Computed values

Ir on Si's site at the 30° Shockley partial in Si (Fd-3m) (Burgers vector 1/6⟨112⟩, line along ⟨110⟩, glide plane (111), core structure: glide set, with its core atoms paired along the line, one defect per 15.4 Å of line) was studied in r2SCAN (remark: this method missed its lab check), where its defect–dislocation binding energy at EF = EV + 0.14 eV, positive for attraction equals 0.09 eV and its defect–dislocation binding energy at EF = EV + 0.73 eV, positive for attraction equals 0.90 eV.
Mg_Ti–V_O at the 180° (100) DW in t-BaTiO₃ (defect in charge state 0 at (0.5, 0.5, 0.5) and (0.5, 0.5, 0) of the paraelectric reference cell, a and b held at the SrTiO₃ values, areal density one per 65 Å² of wall) was studied in PBEsol on r²SCAN+rVV10 geometries (remark: not checked against measurements; the defect partly reverses its neighbours), where its binding energy of the defect to the domain wall, positive for attraction equals 0.025 eV and its abs(ΔE) between the two domains equals 0.037 eV.
The band of the rock of CH3 bonded to N (mixed with the bend of OH bonded to Si; the higher in wavenumber of 2 such; one mode per cell) at the reacting site after the step O-HfCl3* + MeNH2 → O-HfCl2(NHMe)* + HCl (earlier: HfCl4 binds at O-H and loses Cl as HCl) on (101)-oriented alpha-cristobalite SiO₂ with 4.9 Q3 Si-OH surface sites per nm² (1.6 nm² supercell) was studied in r²SCAN+rVV10 (remark: not checked against measurements; the product may have lower forms), where its infrared intensity per cell for polarization perpendicular to the surface equals 3.2 km/mol.
Within ωB97X-D3(BJ), the post-reaction complex of the ligand exchange InF₃ + SiH(CH₃)₃ → InHF₂ + SiF(CH₃)₃ in the gas phase (singlet spin state) is found to have a r(Si–F) for the bond made in the reaction of 1.68 angstrom and a Mayer bond order of the Si–F bond formed in the reaction of 0.79.
Within r²SCAN on HSE06 geometries, a Ba–Zr defect pair (Ba(Hf)–Zr(Hf)) in monoclinic HfO₂ (P2₁/c) (charge -1, spin 1/2, about C1 symmetry, nucleus: O with 3 Hf at 2.05 to 2.12 Å, 2.66 Å from the atom with the most spin) (remark: this charge is never the stable one) is found to have a ¹⁷O quadrupolar coupling constant CQ of -0.54 MHz and an atomic spin population (Voronoi partitioning) of 0.028 electrons.
Within RPBE on r²SCAN geometries, Fe migration by the vacancy mechanism in TaB2 (P6/mmm) (on Ta's site, paired with a vacancy of Ta) (remark: not checked against measurements; an upper bound; activation energies built on it missed their lab check) is found to have an in-plane migration barrier, (001) plane of 4.64 eV, an upper limit on the migration energy for diffusion in all three dimensions of 6.52 eV and a highest transition-state energy among the impurity hops, referenced to the ground-state impurity–vacancy complex of 1.58 eV.
Within PBEsol, the band of the skeletal bend at CH bonded to two C and Ru (the lower in wavenumber of 2 such; one mode per cell) at the reacting site before the step C5H5* → C5H4* + H* (earlier: Cp is adsorbed alone) on bare Ru(0001) (1.0 nm² cell) (remark: such values missed their lab check in r2SCAN+rVV10) is found to have a band position (harmonic approximation) of 586 cm^-1.
The band of the rock of CH3 bonded to Si (the higher in wavenumber of 2 such; 2 modes per cell) at the reacting site after the step O-H* + O-SiMe2(NMe2)* → (O)2SiMe2* + HNMe2 (earlier: SiMe2(NMe2)2 binds at O-H and loses NMe2 as HNMe2) on OH-terminated amorphous InGaZnO₄ (6.9 OH nm⁻²) (1.2 nm² supercell) was studied in PBEsol (remark: such values missed their lab check in r2SCAN+rVV10; one small patch, and a learned potential made the glass; the product may have lower forms), where its intensity-weighted mean harmonic frequency equals 802 cm^-1.
a rearranged form of bare C54-TiSi2(001), after adsorbing 15.3 N per nm² (1.57 nm² cell) was studied in r²SCAN+rVV10 (remark: a rebuilt layer, which a real surface needn't reach), where its pre-modification mean Bader charge of surface Ti that becomes bonded to 1 added N equals 1.27 e, its mean atoms-in-molecules (AIM) Bader charge after the modification for surface Ti having 1 added N in its coordination shell equals 1.39 e, its ⟨d⟩ before modification (intact back bonds to Si and Ti, surface Ti receiving 1 added N) equals 2.702 angstrom and its average intact back-bond distance to Si and Ti on the modified surface, for surface Ti coordinated by 1 added N equals 2.734 angstrom.
Within B3LYP-D4/C-PCM, transition state 3 of Si-N scission in the silicon nitride model cluster Si(OH)₃-NHSiH₃ by F⁻ in water (4 further explicit waters, etchant at 1 mol/L, associative path; at this point: H transfer) is found to have a Si–N_LG distance (LG: leaving group) of 2.056 angstrom and an imaginary frequency magnitude of 610 cm^-1.
Within r²SCAN ΔSCF on r²SCAN+rVV10 geometries, an N atom (in C11H24N3Zr; bonded to 2 C and Zr; N-C 1.45 Å, N-Zr 2.06 Å) of reacted ZrCp(NMe2)3 (turned into C11H24N3Zr (with H from the slab, on O)) on β-Si₃N₄ (0001) with surface densities of 6.0 nm⁻² for OH and 6.0 nm⁻² for NH (areal coverage of 0.67 per square nanometer) (remark: its lab check passed, but had no case like this; the surface is metastable, as it has a lower form; other products may be lower) is found to have a N 1s binding energy (referenced to the vacuum level of the adsorbate-free surface, calibrated to one measured line) of 402.82 eV, a N 1s binding energy shift relative to the substrate peak of 0.00 eV, a N 1s core-level shift excluding final-state screening, relative to the same line of the substrate of -0.08 eV and a final-state (screening) contribution to the N 1s binding energy shift from the substrate line of 0.08 eV.
The reaction Si-O + NH3 → Si-NH2 + H-O of one molecule with one Si-O bond in a-Hf₂Si₂O₅N₂ (reacting bond Si–O, d = 1.61 Å, one site picked for a low TS, attacked Si: 3 O, 1 N neighbours, leaving O: 1 Si, 1 Hf neighbours at 166° to the bond) was studied in r²SCAN+rVV10 (remark: this method missed its lab check on reaction energies; a learned potential made the glass; other bonds change too; the search is unsure in glasses with a metal; the attacked bond doesn't fully break), where its energy of reaction from the separated gas molecule and glass, negative when energetically favored equals 0.33 eV.